We ran RPBE//rev-vdW-DF2 on SiCl4 on Si-terminated TaSi2(10-12) (remark: the same calculation in rev-vdW-DF2 missed its lab check) and found that its E_ads (negative if bound) is 0.22 eV and its formation energy referenced to gas-phase HCl, SiH4 and H2 is -2.53 eV. When Al(C2H5)2(MeCp) adsorbed on Al/Sc-terminated Al3Sc(111) is calculated with rev-vdW-DF2 (remark: this method missed its lab check), the E_ads (negative if bound) is -1.67 eV and the formation energy referenced to solid Al and gas-phase CH4 and H2 is 7.49 eV. We ran RPBE-D3//r²SCAN+rVV10 on aniline adsorbed on amorphous SiO2 with 2.1 OSiMe3 and 2.1 OH per nm² (coverage 0.69 per nm², intact) (remark: not checked against measurements; distant slab atoms move, so it may depend on the cell's size; one small patch, and a learned potential made the glass; the surface is metastable, as it has a lower form) and found that its adsorption energy E_ads (negative = exothermic) is -0.78 eV. We ran rev-vdW-DF2 on surface-bound SiCl4 on (210)-oriented TiSi (silicon termination, axial lengths b < c < a) (remark: this method missed its lab check) and found that its E_ads (negative if bound) is -0.57 eV and its formation energy referenced to gas-phase HCl, SiH4 and H2 is -3.72 eV. When F2 adsorbed on fluorinated monoclinic HfO2(-111), with 18.3 F per nm² (coverage 0.76 per nm², intact) is calculated with r²SCAN+rVV10 (remark: not checked against measurements; the surface is metastable, as it has a lower form; at best metastable, as a reacted form is lower in r2SCAN+rVV10), the adsorption energy E_ads (negative = exothermic) is -0.22 eV. When iPrOH adsorbed on Si(100)-(2×1), with one Cl on each dimer atom (coverage 0.85 × 10¹⁴ cm⁻², molecular state) is calculated with RPBE-D3//r²SCAN+rVV10 (remark: not checked against measurements), the adsorption energy E_ads (negative = exothermic) is -0.25 eV. When octafluorocyclobutane adsorbed on bare rutile SnO2(110) (coverage 0.78 × 10¹⁴ cm⁻², molecular state) is calculated with HSE06-D3//r²SCAN+rVV10 (remark: not checked against measurements; depends on the slab's thickness), the adsorption energy E_ads (negative = exothermic) is -0.54 eV. We ran r²SCAN+rVV10 on NMe3 adsorbed on bare β-Mo2N(001) (coverage 0.69 × 10¹⁴ cm⁻², molecular state) (remark: this method missed its lab check; the surface is metastable, as it has a lower form) and found that its adsorption energy E_ads (negative = exothermic) is -1.49 eV. We ran RPBE-D3//r²SCAN+rVV10 on clean Cu2O(111) with adsorbed TaCl5 (coverage 0.81 × 10¹⁴ cm⁻², molecular state) (remark: not checked against measurements; distant slab atoms move, so it may depend on the cell's size; the surface is metastable, as it has a lower form) and found that its adsorption energy E_ads (negative = exothermic) is -3.00 eV. When CO adsorbed on Al-terminated θ-CuAl2(001) is calculated with RPBE//rev-vdW-DF2 (remark: the same calculation in rev-vdW-DF2 missed its lab check), the E_ads (negative if bound) is -0.22 eV and the formation energy referenced to gas-phase CH4, H2O and H2 is 2.50 eV. We ran HSE06-D3//r²SCAN+rVV10 on SiMe3(OMe) adsorbed on hydroxylated anatase TiO2(001), with 4.7 terminal OH per nm² (coverage 0.78 per nm², intact) (remark: not checked against measurements; the real surface's reconstruction is left out) and found that its adsorption energy E_ads (negative = exothermic) is -0.97 eV. We ran rev-vdW-DF2 on MeNH2 adsorbed on bare NiAl(110) (coverage 1.08 per nm², intact) (remark: the same calculation in r2SCAN+rVV10 missed its lab check) and found that its adsorption energy E_ads (negative = exothermic) is -1.08 eV. We ran HSE06-D3//r²SCAN+rVV10 on adsorbed atomic chlorine on the pristine α-Al2O3(1-102) surface (adsorbate loading of 0.82 per nm²) (remark: not checked against measurements) and found that its adsorption energy E_ads (negative = exothermic) is -1.30 eV and its adsorption energy E_ads, with ½ E(Cl2) as the adsorbate reference is 0.01 eV. When SiH2(NEt2)2 adsorbed on a free monolayer of MoS2, with one top S in 16 missing (coverage 0.72 per nm², intact) is calculated with rev-vdW-DF2//r²SCAN+rVV10 (remark: not checked against measurements; the gap nearly closes, so it's sensitive to the cell and method), the adsorption energy E_ads (negative = exothermic) is -0.74 eV. When Al(Me-amd)(CH3)2 adsorbed on Ru(10-11) (Me-amd: N,N'-dimethylacetamidinate) is calculated with rev-vdW-DF2 (remark: this method missed its lab check; some starts fell apart, so it may be short-lived), the E_ads (negative if bound) is -3.11 eV and the formation energy taking Al(s), CH4(g), NH3(g) and H2(g) as the reference states is 1.48 eV. We ran rev-vdW-DF2 on PF3 adsorbed on Mo(110) with an I precoverage of 3.4 nm⁻² (periodic surface cell of 1.75 square nanometres) (remark: this method missed its lab check on clean surfaces) and found that its E_ads (negative if bound) is -1.62 eV. When MeSH adsorbed on bare monoclinic WO3(001) (coverage 0.92 × 10¹⁴ cm⁻², molecular state) is calculated with HSE06-D3//r²SCAN+rVV10 (remark: not checked against measurements), the adsorption energy E_ads (negative = exothermic) is -1.08 eV. When SiMe3(NMe2) adsorbed on GaN(0001), with OH on three in four of the top Ga atoms and H2O on the rest (coverage 0.95 × 10¹⁴ cm⁻², molecular state) is calculated with ωB97M-V//r²SCAN+rVV10 (remark: not checked against measurements; the slab has an unscreened polarization field; the surface is metastable, as it has a lower form; at best metastable, as a reacted form is lower in r2SCAN+rVV10), the adsorption energy E_ads (negative = exothermic) is -0.66 eV. When Pt(MeCp)Me3 adsorbed on bare cubic TaN(100), distorted (coverage 0.65 × 10¹⁴ cm⁻², molecular state) is calculated with r²SCAN+rVV10 (remark: this method missed its lab check; partly dissociated, with a bond stretched by over 18%; the thin slab distorts; the surface is metastable, as it has a lower form), the adsorption energy E_ads (negative = exothermic) is -3.09 eV. We ran r²SCAN+rVV10 in VASP on MgCp2 adsorbed on a free sheet of graphene (coverage 0.77 × 10¹⁴ cm⁻², molecular state) (remark: not checked against measurements) and found that its adsorption energy E_ads (negative = exothermic) is -0.48 eV. We ran RPA+rSE@PBEsol//r²SCAN+rVV10 on SiH4 adsorbed on β-Si3N4(0001) with 6.0 F and 6.0 NH per nm² (coverage 0.67 per nm², intact) (remark: not checked against measurements) and found that its adsorption energy E_ads (negative = exothermic) is -0.24 eV. We ran optB88-vdW//rev-vdW-DF2 on W(110) slab with adsorbed atomic I (remark: the same calculation in rev-vdW-DF2 missed its lab check) and found that its E_ads (negative if bound) is -3.56 eV and its ΔE_form (ref. HI(g) and H2(g)) is -2.48 eV. We ran HSE06-D3//r²SCAN+rVV10 on AlMe3 adsorbed on bare zinc-blende ZnS(110) (coverage 0.82 × 10¹⁴ cm⁻², molecular state) (remark: the same calculation in r2SCAN+rVV10 missed its lab check; counts from the monomer, though the vapour can be largely dimers) and found that its adsorption energy E_ads (negative = exothermic) is -1.30 eV. When SiH2(NEt2)2 adsorbed on bare C54-TiSi2(001) (coverage 0.64 × 10¹⁴ cm⁻², molecular state) is calculated with rev-vdW-DF2 (remark: not checked against measurements; partly dissociated, with a bond stretched by over 18%; the thin slab distorts; the surface is metastable, as it has a lower form), the adsorption energy E_ads (negative = exothermic) is -1.73 eV. When Al(N(CH3)2)(C2H5)2(ads) on Al3Ti(110) with outermost Al layer is calculated with optB88-vdW//rev-vdW-DF2 (remark: the same calculation in rev-vdW-DF2 missed its lab check; some starts fell apart, so it may be short-lived), the E_ads (negative if bound) is -1.90 eV and the formation energy taking Al(s), CH4(g), NH3(g) and H2(g) as the reference states is 2.31 eV. When AlCl3/CoSi2(111), clean surface, Si-Co-Si trilayer termination (coverage 0.91 × 10¹⁴ cm⁻², molecular state) is calculated with r²SCAN+rVV10 (remark: not checked against measurements; counts from the monomer, though the vapour can be largely dimers), the adsorption energy E_ads (negative = exothermic) is -1.81 eV. When SiMe3(OMe) adsorbed on Ir(111), with a quarter layer of O in fcc hollows (2×2) (coverage 0.98 × 10¹⁴ cm⁻², molecular state) is calculated with r²SCAN+rVV10 (remark: not checked against measurements; a bond of the surface opens), the adsorption energy E_ads (negative = exothermic) is -0.91 eV. We ran r²SCAN+rVV10 on adsorbed PH3 on bare Co(0001) (coverage 1.19 × 10¹⁴ cm⁻², molecular state) (remark: this method missed its lab check; at best metastable, as a reacted form is lower in r2SCAN+rVV10) and found that its adsorption energy E_ads (negative = exothermic) is -1.60 eV. When CF2 adsorbed on Ge(100)-(2×1), with one OH and one H on each dimer, and every OH on the same side of the row (coverage 0.78 per nm², intact) is calculated with r²SCAN+rVV10 (remark: not checked against measurements; at best metastable, as a reacted form is lower in r2SCAN+rVV10), the adsorption energy E_ads (negative = exothermic) is -0.47 eV. We ran RPBE//rev-vdW-DF2 on Rh(111) with adsorbed RhF4 (remark: the same calculation in rev-vdW-DF2 missed its lab check) and found that its E_ads (negative if bound) is -2.48 eV and its formation energy referenced to solid Rh and gas-phase HF and H2 is 2.18 eV. We ran r²SCAN+rVV10 on RuO4 on (2×1) Si0.5Ge0.5(100) with the dimer dangling bonds saturated by hydrogen, one H per dimer atom (coverage 0.82 × 10¹⁴ cm⁻², molecular state) (remark: not checked against measurements; the gap nearly closes, so it's sensitive to the cell and method; one random arrangement of the alloy; at best metastable, as a reacted form is lower in r2SCAN+rVV10; a bond of the surface opens) and found that its adsorption energy E_ads (negative = exothermic) is -3.27 eV. We ran RPBE//rev-vdW-DF2 on NH3 on Si-terminated NiSi2(111) (remark: the same calculation in rev-vdW-DF2 missed its lab check) and found that its E_ads (negative if bound) is -0.38 eV.